Calculated properties

formula  symmetry  case  method  remark  result
Mo2Co2Ni  I4/mmm  (110) surface, 7.4 Å film  DFT-LDA  doubtful: it includes the strain energy of another functional's geometry  γ_surf 3.31 J/m2
Bi2SbAsS3Te3  -  two-dimensional structure  DFT (PBE)  doubtful: the cell and its end members may not have kept one structure  enthalpy of mixing from the two-dimensional end members Bi2Sb2S3Te3 and Bi2As2S3Te3 of the same structure type 2.849 meV/atom
K2Sb2HfS6 (10-10) surface  P-3  film 11.7 angstroms in thickness  DFT (PBEsol)  -  avg. NN distance r_NN 2.590 Å; film thickness t from the outermost nuclear positions 10.07 Å; shortest interatomic distance d_min 2.391 Å
Se  P3121  Cl substitutional, -0.8% (0001) epitaxial strain, dopant fraction 1/27  DFT-LDA  doubtful  total magnetic moment per cell 0.109 μ_B; largest local spin magnetic moment μ_spin 0.012 μ_B